When a surface Hf atom (bonded to 6 O and H; 1.0 Å below the adsorbate-free surface's top heavy atom) beside reacted SiH4 (split into SiH3 (on Hf and O) and H (on Hf)) on clean m-HfO2(001) (adsorbed at a surface density of 0.95 × 10¹⁴ per cm²) is calculated with r2SCAN on r2SCAN+rVV10 geometries (remark: the surface is metastable, as it has a lower form; other products may be lower), the Bader effective charge of hafnium in the ground state is 2.58 e and the final-state Bader charge of Hf, including the core-hole charge is 2.69 e.